First-principles data

PBE gives an ultrathin sheet of In₂SeS (remark: doubtful) an ionization energy of 6.0 eV.
HSE06@PBE predicts that tetragonal Zr₂GeSiO₈ (I4̄, tetragonal) has a calculated smallest direct gap of 6.468 eV.